When the (001) surface of Sr2TcO4 (I4/mmm) (12.8 Å film) is calculated with r²SCAN, the mean nearest-neighbor separation is 2.161 angstrom, the film thickness t from the outermost nuclear positions is 10.69 angstrom and the min. internuclear distance is 1.925 angstrom. We ran SevenNet-l3i5 (machine-learned potential) on orthorhombic ordered Ga0.125Al0.875As (Pmm2) and found that its mean atomic volume is 23.6 Å^3/atom. We ran HSE06 on the cubic PtRb2H6(110) surface (Fm-3m) (6.0 Å thick film) and found that its ionisation energy is 6.04 eV. When a neutral cadmium-on-tellurium antisite (next to 1 Cd and 3 Zn) in monoclinic Zn2Cd2Se3Te (Pm) (32-atom simulation cell, with respect to the elemental phases) is calculated with r2SCAN-L (remark: doubtful: it includes the strain energy of another functional's geometry), the formation energy E_f is 3.02 eV. When the (001) surface of ScAu3 (Pmmn) (5.0 Å film) is calculated with TM (remark: doubtful), the electronic density of states near the Fermi level (within about 0.2 eV) is 0.491 states/eV per atom. We ran PBEsol on the (010) surface of Rh6CuAl5 (Cmmm) (6.3 Å film) and found that its calculated band gap Eg is 0.00 eV. When a neutral hafnium-on-gallium antisite in trigonal Ga6Hf10C (P-31m) (supercell of 34 atoms) is calculated with HSE06, the electronic density of states near the Fermi level (within about 0.4 eV) is 0.540 states/eV per atom. When a calcium-on-zirconium substitution in scheelite ZrGeO4 (1 out of 4) is calculated with PBEsol, the net spin magnetic moment per cell is 2 μ_B and the highest spin moment of any atom is 0.177 μ_B.